DFT results

argutite (germanium dioxide), Fe(Ge), charge -1, spin 5/2, about D2h symmetry, nucleus: O with 3 Ge at 1.87 to 1.89 Å, 4.37 Å from the atom with the most spin, mean of 2 alike; DD-PBE0 on HSE06 geometries; ¹⁷O isotropic hyperfine coupling constant -1.55 MHz; electron–nuclear dipolar coupling constant T for ¹⁷O (A∥ = A_iso + 2T) -0.27 MHz; ¹⁷O quadrupole coupling constant 7.71 MHz; atomic spin population (Voronoi partitioning) 0.005 electrons
SiH2OCH(CH3)2* → CH3CH(CH3)O* + SiH2* on the Si/Ti-terminated C54-TiSi2(131) surface, indexed with a < b < c; harmonic transition-state theory on RPBE//rev-vdW-DF2; log10 of the forward rate coefficient in s⁻¹ at 200 °C 11.1; log10 of the forward rate coefficient in s⁻¹ at 300 °C 11.4; log10 of the forward rate coefficient in s⁻¹ at 400 °C 11.7; log10 k_b (s⁻¹ per site, unit coverages) at 300 °C 6.6
gaseous Fe(CO)4(NCMe), name: (acetonitrile)tetracarbonyliron; ωB97M-V//ωB97X-D3(BJ) (remark: not checked against measurements; the double hybrid and the other functionals disagree; the ion may have a lower form); adiabatic electron affinity (AEA) with the anion as a loose complex of fragments 1.51 eV
2×1-reconstructed (100) face of germanium with each row consisting of identically oriented SH–Ge–Ge–H dimers, band of the rock of CH3 bonded to N (mixed with the antisymmetric N-C stretch of CH3 bonded to N; the 3rd highest in wavenumber of 3 such; 6 modes per cell) at the reacting site after the step S-H* + Hf(NMe2)4 → S-Hf(NMe2)3* + HNMe2, simulation cell of 1.3 nm²; PBEsol (remark: not checked against measurements; the product may have lower forms); out-of-plane IR intensity per cell 1.1 km/mol
a-HfSiO4, reaction Si-O + H2S → Si-SH + H-O of one molecule with one Si-O bond, scission of a representative 1.62 Å bond, with 4 O around the attacked silicon and 2 Si subtending 138° at the leaving oxygen; r²SCAN+rVV10 (remark: barely checked against measurements; a learned potential made the glass; probably about 0.2 eV too low, to judge by coupled cluster on molecules; the search is unsure in glasses with a metal); transition-state energy relative to the gas-phase molecule and pristine glass 2.50 eV; barrier height from the molecule's lowest-energy configuration adjacent to the bond 2.51 eV
fluorinated (-111)-oriented surface of monoclinic-phase HfO2 with fluorine at 18.3 atoms per square nanometre, one impact of a neutral 50 eV Ar atom, incident at 75° from the normal, on a line that passes 1.62 Å from F 0.6 Å above the top and 1.93 Å from F 1.8 Å above the top, slab at 0 K, at the moment of the greatest force on the projectile; RPBE on r²SCAN geometries (remark: not checked against measurements; one trajectory, not a mean); potential energy referenced to the undisturbed surface and a distant projectile 8.48 eV
Ir_Si in NbSi2(10-12) (Si-terminated, top-plane site), Ir displaced from the lattice site after relaxation; rev-vdW-DF2 (remark: this method missed its lab check on pure metals); substitution energy of Ir for Si relative to bulk Ir and bulk Si 1.49 eV; segregation energy E_seg with respect to the same type of site at a depth of 4.1 Å (negative if this site is favoured) 0.04 eV
amorphous Ta2O5 surface with OH at an areal density of 4.7 nm⁻², C atom (in C5H16NSi, which has no bond to the surface; bonded to 3 H and Si; one of 3 alike) of reacted SiMe3(NMe2) (turned into C5H16NSi (with H from the slab, with no bond to the surface)), at a coverage of 0.79/nm²; r²SCAN ΔSCF on r²SCAN+rVV10 geometries (remark: its lab check passed, but had no case like this; one small patch, and a learned potential made the glass; the surface is metastable, as it has a lower form; other products may be lower); C 1s core ionization energy (relative to the vacuum level of the surface with no adsorbate, calibrated using one experimental peak) 289.78 eV
IrAl [Pm-3m], Nb diffusion by exchange with a vacancy, on the Ir sublattice, in a pair with one Ir vacancy; RPBE on r²SCAN geometries (remark: not checked against measurements); solute–vacancy binding energy (positive = attractive) -0.01 eV
atomic F on the Si-terminated hexagonal MoSi2(10-11) surface, F coverage 1.4 atoms/nm², lowest-energy site; RPBE on rescaled rev-vdW-DF2 geometries (remark: the same calculation in rev-vdW-DF2 missed its lab check on pure metals); reaction energy of HF(g) → F* + ½ H2(g), negative if exothermic -1.01 eV
amorphous multicomponent oxide with In, Ga and Zn cations in a mole ratio of 2:1:1, In atom (bonded to 5 O; 1.89 Å from the defect) at an O vacancy (charge +2; the missing O was bonded to 1 In, 2 Ga and 1 Zn; nearest metals In at 1.9 Å, Ga at 2.2 Å, Zn at 2.2 Å, Ga at 2.3 Å and Zn at 2.9 Å); HSE06 on r²SCAN geometries (remark: such values missed their lab check, which had only other elements; a learned potential made the glass); ¹¹⁵In nuclear quadrupole coupling constant (C_Q) 267 MHz
HCO adsorbed on Si-terminated Mo3Si(110) with 17.7 × 10¹⁴ atoms/cm² of predeposited Si, A = 1.35 nm²; rev-vdW-DF2 (remark: this method missed its lab check on clean surfaces; the surface itself rearranges; the search may have missed a lower arrangement of the layer); energy of formation from CH4(g), H2O(g) and H2(g) 1.25 eV; coverage-induced change in adsorption energy from the clean surface (positive if weaker) -0.25 eV
an extra Y atom in amorphous Ti38B25N37, relaxed from the largest voids, mean over sites; PBEsol on r²SCAN geometries (remark: the same calculation in r2SCAN missed its lab check; a learned potential made the glass; other atoms move most in some hops; single hops understate the barrier to diffusion); min E_m (single hop) 2.81 eV; E_sol at the saddle point of the easiest hop, referenced to bulk Y 1.33 eV
InAl3P4 [P-43m], Gd(Al), ordered alloy; DD-RSH-CAM; d_min(Gd–P), q = 0 2.70 Å; Δr(Gd) from the lattice site, q = 0 0.03 Å
N2H4 adsorbed on Ru(10-15) precovered with 1.2 dmbd per nm², 1.69 nm² cell, dmbd: 2,3-dimethylbutadiene; rev-vdW-DF2 (remark: this method missed its lab check on clean surfaces; the clean surface's cell may differ in width); coverage-induced change in adsorption energy from the clean surface (positive if weaker) 0.17 eV
wurtzite aluminum nitride [P6_3mc], C(N)–Ca(Al), charge +1, spin 1/2, about Cs symmetry, nucleus: Al with 4 N at 1.85 to 1.91 Å, 1.91 Å from the atom with the most spin, mean of 2 alike; PBEsol on HSE06 geometries (remark: this charge is never the stable one; the sign means little, as η is near 1); ²⁷Al C_Q 4.89 MHz